NaTlReBr6 (No. 163) | r²SCAN+rVV10 | electron density-of-states effective mass: 5.1 m_0 | effective DOS Nc (T = 300 K): 2.9e+20 cm⁻³ | energy offset of the next same-spin conduction band: 0.00 eV | hole mass: 2.7 m_0 | valence band DOS mass: 3.4 m_0 | effective density of states at the valence band edge at 300 K: 1.6e+20 cm⁻³
Rb2Ge4O7 (P-3m1) | r2SCAN meta-GGA | Pugh's ratio B/G: 1.82 | longitudinal sound velocity: 4.75 km/s | transverse acoustic velocity: 2.68 km/s | vm: 2.98 km/s | Debye temperature: 343 K | glass limit of κ_lat: 0.84 W/m·K
Y3CuAl5 (P-62m) | r2SCAN meta-GGA | interband imaginary permittivity ε″ at 3 eV: 14 | interband imaginary permittivity ε″ at 5 eV: 7.2
CaPd2Ga3 (P6/mmm) | r2SCAN meta-GGA | spectral extent of optical hyperbolicity: 0.00 eV | avg. Im ε_inter for λ from 800 to 2500 nm: 49
Gd3Al4AmO12 (No. 6) | r2SCAN meta-GGA | Am magnetic moment: -5.45 Bohr magnetons
La3Pd2CuIn3 (No. 189) | r2SCAN meta-GGA | density of states at the Fermi energy: 0.62 per eV per atom
CaMg5Ni2 (No. 71) | r2SCAN meta-GGA | reflectivity at 450 nm: 72 % | reflectivity at 550 nm: 67 % | reflectivity at 633 nm: 63 % | reflectivity at 650 nm: 62 %
trirutile copper(II) tantalate | r2SCAN meta-GGA | mean atoms-in-molecules (AIM) basin volume for Cu: 8.9 Å³ | mean atoms-in-molecules (AIM) basin volume for Ta: 9.0 Å³ | mean atoms-in-molecules (AIM) basin volume for O: 12.6 Å³